## rhombohedral Al$_{6}$C$_{3}$N$_{2}$ (R$\bar{3}$m, #166), Bi at the Al position (next to 3 C), sublattice concentration 1/18
DFT (PBEsol) results
substitution energy: 6.10 eV

## TiGa2F8 (C2/m), Ge substituting for Ga, 1 in 6
DFT (PBEsol) results
substitution energy: 1.56 eV